First-principles data

* scandium vanadium oxide (Sc2V3O8) in C2/m, no. 12, (100)-oriented surface, d_slab = 9.9 Å: DFT-r2SCAN valence band maximum below the vacuum level 1.7 eV
* nickel molybdenum oxide (NiMoO4) in Cmcm, no. 63, (110)-oriented surface, d_slab = 4.7 Å: DFT-HSE06 valence band maximum below the vacuum level 8.5 eV
* rubidium lithium zinc oxide (RbLiZnO2) in C2/m, no. 12, (110)-oriented surface, d_slab = 12.7 Å: DFT-HSE06 valence band maximum below the vacuum level 4.1 eV
* HgZn3SSe3 (010) in Cm, no. 8, d_slab = 6.0 Å: DFT-HSE06 valence band maximum below the vacuum level 6.2 eV
* NaIBr2 (11-20) in P63/mmc, no. 194, d_slab = 9.2 Å: DFT-r2SCAN valence band maximum below the vacuum level 6.2 eV
* scandium sulfide (Sc2S3) in Fddd, no. 70, (010)-oriented surface, d_slab = 10.3 Å: DFT-HSE06 valence band maximum below the vacuum level 6.2 eV
* potassium manganese fluoride (KMnF4) in P21/c, no. 14, (010)-oriented surface, d_slab = 7.7 Å: DFT-PBEsol valence band maximum below the vacuum level 5.2 eV
* HfS2, Ti substituting for Hf in a sheet, 25% Ti: DFT-HSE06 valence band maximum below the vacuum level 6.9 eV
* strontium sulfide (SrS3) in Aea2, no. 41, (100)-oriented surface, d_slab = 6.7 Å: DFT-r2SCAN valence band maximum below the vacuum level 4.9 eV
* strontium nickel hydride (SrNiH6) in R-3m, no. 166, (11-20)-oriented surface, d_slab = 9.3 Å: r2SCAN+rVV10 valence band maximum below the vacuum level 5.9 eV
* yttrium selenide (Y2Se3) in Fddd, no. 70, (001)-oriented surface, d_slab = 18.1 Å: HISS valence band maximum below the vacuum level 6.0 eV
* Ge5S2Se2Te in Cm, (010) surface, 3.9 Å film: DFT-r2SCAN valence band maximum below the vacuum level 5.1 eV